HfZrN$_{2}$O (space group Cm, #8), neutral Hf vacancy (V$_{\mathrm{Hf}}$) (site 1 of 3), 30-site supercell, all Δμ = 0 relative to the elemental phases
functional: TPSS
remark: doubtful: it includes the strain energy of another functional's geometry
formation energy: 9.4 eV

Cd5HgS6 (space group P3m1), neutral Hg-on-Cd antisite (site 3 of 5), 36-atom cell, from the pure elements
functional: DFT (PBEsol)
formation energy: 0.9 eV